{"formula": "[Hg(C₂O₄)(OH)(H₂O)]- in aqueous media", "case": "distorted seesaw, singlet, ligand bound by 2 carboxyl O; ligand, in any protonation state: oxalate", "xc": "ωB97M-V/SMD//B3LYP-D4 with no outer waters", "HOMO energy [eV]": -9.584, "LUMO energy (may be a diffuse state) [eV]": 0.285, "continuum solvation energy [kJ/mol]": -332.2, "dipole moment (about the center of mass) [D]": 18.36}
{"formula": "Si4O5N2 on Si(001)", "case": "O atom (bonded to 2 Si at 1.64 to 1.65 Å with an angle of 153°; 2.5 Å from the defect's centre; 4.4 Å into the amorphous Si4O5N2 from the other interface) at a Si dangling bond (backed by two N and one O) with added OH (charge 0; 4.2 Å into the amorphous Si4O5N2 from the interface) in a stack", "xc": "HSE06", "remark": "one small model of the interface", "intrinsic-atomic-orbital (IAO) charge of O (ground state) [e]": -0.91}
{"formula": "4H-SiC", "sg": "P6₃mc", "case": "C(Si)-As(Si) complex, 4H polytype, +1 charge state, Si site with 4 C neighbors at 1.88–1.89 Å", "xc": "r2SCAN", "Bader charge of C (one atom 1.0 Å from the defect's centre) [e]": -1.53, "Bader charge of C (one atom 1.5 Å from the defect's centre) [e]": 0.10, "Bader charge of C (mean over 2 atoms 2.3 Å from the defect's centre) [e]": -2.00, "Bader charge of C (mean over 2 atoms 2.5 Å from the defect's centre) [e]": -2.25, "Bader charge of Si (mean over 2 atoms 2.6 Å from the defect's centre) [e]": 2.71, "Bader charge of Si (one atom 2.7 Å from the defect's centre) [e]": 2.72}
{"formula": "α-Al₂O₃", "case": "C(Al), total magnetic moment 2 μB for q = +3 and 1 μB for q = +2", "xc": "DD-r2SCAN", "mass-weighted displacement ΔQ between the charge states (+3/+2) [amu^½ Å]": 1.66, "largest displacement of an atom between the charge states (+3/+2) [Å]": 0.18}
{"formula": "gas-phase abstraction Co(EtCp)2 + H → Co(cyclo[C(CH2CH2)CHCHCHCH])(EtCp) + H2", "xc": "PW6B95-D3(BJ)//ωB97X-D3(BJ)", "remark": "the same calculation in ωB97M-V missed its lab check on activation energies", "activation enthalpy at 298 K (from separated reactants, triplet path) [kJ/mol]": 31.2}
{"formula": "the aqueous cleavage of the Nb-N bond of NbO(OH)2-NHNbO(OH)2 (a cluster model of the oxidised surface of a nitride of Nb) by HF with H3O⁺", "case": "3 further explicit waters, etchant at 1 mol/L, its parts already together, a path on which the metal first binds the new group", "xc": "PBE0-D3(BJ)/SMD//B3LYP-D4", "remark": "this method missed its lab check; the change with temperature is unreliable; the metal has fewer neighbors than in many solids, so may react far more easily than its film; the metal may hold too few waters; ωB97M-V's barriers on metals are below measured ones; forms with a further bridge, which can be much lower, were left out", "log10 of the Eyring rate per bond in s⁻¹ (80 °C, 1 mol/L of preassociated etchant)": 8.6}
{"formula": "hydroxylated α-cristobalite SiO₂(101) (single silanols, 4.9 OH/nm²)", "case": "band of the O-H stretch of hydrogen-bonded OH bonded to Si (the lower in wavenumber of 2 such; one mode per cell) at the reacting site after the step O-H* + SiMe3(NEt2) → O-SiMe2(NEt2)* + CH4, 1.6 nm² supercell", "xc": "PBEsol", "remark": "not checked against measurements; the product may have lower forms", "infrared intensity (per cell, field normal to the surface) [km/mol]": 1400}
{"formula": "reaction AlCpI2* → AlI2* + (Cp)* on Al-terminated NiAl(100)", "xc": "harmonic transition-state theory on rev-vdW-DF2", "remark": "this method missed its lab check on barriers; an adsorbate has partly split", "log10 of the backward rate constant in s⁻¹ (300 °C, per site at unit coverages)": 6.1}
{"formula": "gaseous Co(CO)2(NO)(PMe3)", "case": "name: dicarbonyl(nitrosyl)(trimethylphosphine)cobalt", "xc": "binary-encounter-Bethe (BEB) theory on G0W0 levels//ωB97X-D3(BJ)", "remark": "not checked against measurements; spin-contaminated", "total electron-impact ionization cross section at 8 eV [Å²]": 0.0687, "total electron-impact ionization cross section at 10 eV [Å²]": 0.735, "total electron-impact ionization cross section at 12 eV [Å²]": 1.57, "total electron-impact ionization cross section at 15 eV [Å²]": 3.22, "total electron-impact ionization cross section at 20 eV [Å²]": 8.28, "total electron-impact ionization cross section at 30 eV [Å²]": 16.4}
{"formula": "gaseous TiClBr", "case": "name: bromochlorotitanium", "xc": "CCSD(T)//ωB97X-D3(BJ)", "remark": "not checked against measurements; a ground state's spin is unsure; the ion may have a lower form; this method's vertical and adiabatic electronic energies are in an impossible order, so at least one is poor", "adiabatic electron affinity [eV]": 1.23}
{"formula": "Ge(100)-(2×1):H with one H per dimer atom", "case": "etch step (*Ge)2(*GeH)Ge(NH2) + HCl(g) → (*Ge)2GeCl(NH2) + *GeH2 (HCl breaking the Ge-Ge dimer bond), 1.28 nm² supercell", "xc": "HSE06-D3(BJ)//r2SCAN+rVV10", "remark": "r2SCAN+rVV10 missed its lab check on barriers; a higher saddle may lie on the way", "transition-state energy (relative to the separated reactants) [eV]": 0.90, "reverse barrier [eV]": 1.61}
{"formula": "hydroxylated monoclinic ZrO2(001), with 7.5 bridging OH per nm²", "case": "band of the Hf-Cl stretch of Cl bonded to Hf (2 modes per cell) at the reacting site after the step O-H* + HfCl4 → O-HfCl3* + HCl, 1.1 nm² cell", "xc": "r2SCAN+rVV10", "remark": "such values missed their lab check in r2SCAN+rVV10; the product may have lower forms; less sure, as it couples to atoms that were held", "harmonic wavenumber of the band's lowest mode [cm-1]": 316, "harmonic wavenumber of the band's highest mode [cm-1]": 342, "harmonic wavenumber (as seen by a field normal to the surface) [cm-1]": 342, "harmonic wavenumber (as seen by a field parallel to the surface) [cm-1]": 319}